Formula	System	Theory	Smallest eigenvalue of the on-site force-constant matrix of B [eV/Å²]	Intermediate principal on-site spring constant k_mid of boron [eV/Å²]	Largest eigenvalue of the on-site force-constant matrix of B [eV/Å²]
rutile GeO₂	Bᵢ, charge +3	PBEsol	23.5	31.6	31.6